With r2SCAN+rVV10, we obtain for a shorted capacitor of tetragonal (P4mm) PbZr0.5Ti0.5O3 (001) between TiN(001) electrodes (17 cation planes thick, ending in (Zr,Ti)O2, ordered alloy, rock-salt TiN strained to fit the film, abrupt single-domain model, planes counted from the interface that the polarization points away from) (remark: not checked against measurements; the electrode is strained by up to 5.5%) a plane-resolved DOS at E = EF in cation plane no. 1 of 0.035 per eV per cation, a plane-resolved DOS at E = EF in cation plane no. 2 of 0.0014 per eV per cation, a plane-resolved DOS at E = EF in cation plane no. 3 of 0.00077 per eV per cation, a plane-resolved DOS at E = EF in cation plane no. 4 of 0.00019 per eV per cation, a plane-resolved DOS at E = EF in cation plane no. 5 of 0.0040 per eV per cation and a plane-resolved DOS at E = EF in cation plane no. 6 of 0.00073 per eV per cation.
With r2SCAN+rVV10, we obtain for a shorted metal/ferroelectric/metal capacitor with a tetragonal PbTiO3 (001) film (space group P4mm) between a SrO-ended SrRuO3(001) bottom contact and a Pt(001) top contact (17 cation planes thick, ending in TiO2, cubic perovskite SrRuO3 and fcc Pt strained to fit the film, abrupt single-domain model, polarized away from the top interface, reached by spontaneous reversal from the opposite polarity, planes counted from the interface that the polarization points away from) (remark: not checked against measurements) a plane-resolved DOS at E = EF in cation plane no. 1 of 0.055 per eV per cation, a plane-resolved DOS at E = EF in cation plane no. 2 of 0.0055 per eV per cation, a plane-resolved DOS at E = EF in cation plane no. 3 of 0.0029 per eV per cation, a plane-resolved DOS at E = EF in cation plane no. 4 of 0.00012 per eV per cation, a plane-resolved DOS at E = EF in cation plane no. 5 of 9.5e-05 per eV per cation and a plane-resolved DOS at E = EF in cation plane no. 6 of 8.1e-06 per eV per cation.
With r2SCAN+rVV10, we obtain for a short-circuited TiC(111)/ZrO2(001)/TiC(111) capacitor with a polar Pca2_1 film and Ti-terminated electrodes (monodomain film 8 cation layers thick, rock-salt TiC strained into registry with it, atomically sharp interfaces, cubic fluorite taken as zero polarization, layer count starting next to the electrode that P points away from) (remark: not checked against measurements; the film became distorted at an interface) a plane-resolved DOS at E = EF in cation plane no. 1 of 0.19 per eV per cation, a plane-resolved DOS at E = EF in cation plane no. 2 of 0.026 per eV per cation, a plane-resolved DOS at E = EF in cation plane no. 3 of 0.0047 per eV per cation, a plane-resolved DOS at E = EF in cation plane no. 4 of 0.0020 per eV per cation, a plane-resolved DOS at E = EF in cation plane no. 5 of 0.0065 per eV per cation and a plane-resolved DOS at E = EF in cation plane no. 6 of 0.071 per eV per cation.
With r2SCAN+rVV10, we obtain for a shorted capacitor of polar (Pca21) HfO2 (001) between Ti-ended TiN(111) electrodes (8 cation planes thick, rock-salt TiN strained to fit the film, abrupt single-domain model, polarization counted from cubic fluorite, polarized from bottom to top, with one O moved from the film's outermost layer into the electrode at the bottom interface, one per 79 Å², neutral cell, planes counted from the interface that the polarization points away from) (remark: not checked against measurements; an electrode reconstructed; the defect may be spread over several sites) a plane-resolved DOS at E = EF in cation plane no. 1 of 0.24 per eV per cation, a plane-resolved DOS at E = EF in cation plane no. 2 of 0.0095 per eV per cation, a plane-resolved DOS at E = EF in cation plane no. 3 of 0.0011 per eV per cation, a plane-resolved DOS at E = EF in cation plane no. 4 of 0.00010 per eV per cation, a plane-resolved DOS at E = EF in cation plane no. 5 of 0.00012 per eV per cation and a plane-resolved DOS at E = EF in cation plane no. 6 of 0.0015 per eV per cation.